First-principles data

We ran r2SCAN on a neutral In vacancy in Ca2InN (Cmcm) (In-rich) and found that its defect formation energy is 1.37 eV. We ran r2SCAN+rVV10 on RhIr4 (I4/m) and found that its shear modulus is 232 GPa and its Young's modulus is 576 GPa. We ran band alignment in G0W0 (on r2SCAN's bands) on germanium ditelluride (110) (Fdd2) (against: water) (remark: from the mean of two unlike faces) and found that its ionisation energy by G0W0 is 6.04 eV, its electron affinity by G0W0 is 4.57 eV, its margin for making hydrogen at pH 7 by G0W0 is -0.54 eV, its margin for making oxygen at pH 7 by G0W0 is 0.79 eV and its limiting margin for splitting neutral water by G0W0 is -0.54 eV. When CdAlAsSe (Pmn21) is calculated with HSE06, the computed band gap is 1.99 eV. When V5Te8 (C2/m) is calculated with r2SCAN, the shear modulus is 32 GPa and the Young's modulus is 80 GPa. We ran r2SCAN on Zr2RhGe2 (20-1) (C2/m) and found that its surface energy is 1.46 J/m2. When a neutral Cu vacancy in CuHgSe2 (I-42d) is calculated with r2SCAN, the change of the net moment by a vacancy is 0.00 μB. We ran r2SCAN+rVV10 on Eu4Sb2O (001) (I4/mmm) and found that its ionization energy is 2.65 eV. We ran r2SCAN+rVV10 on YScO2 (R-3m) and found that its density is 4.15 g/cm³, its energy above competing phases is 71 meV/atom, its cohesive energy is 6.77 eV/atom and its states at Fermi level is 0.16 per eV per atom. We ran r2SCAN+U on ZnMnGeO4 (Pnma) and found that its density is 5.19 g/cm³ and its energy above competing phases is 23 meV/atom. When BeAl2SiN4 (010) (Pmn21) is calculated with r2SCAN, the surface energy is 2.40 J/m2. When sodium dihydrogen phosphide (C2/c) is calculated with r2SCAN+rVV10, the energy of formation is -0.27 eV/atom.